CaTm2S4 (Pnma): theory against experiment

Density
- calculated, DFT-r2SCAN: 5.25 g/cm³
- lab: 5.25 g/cm³ (orthorhombic)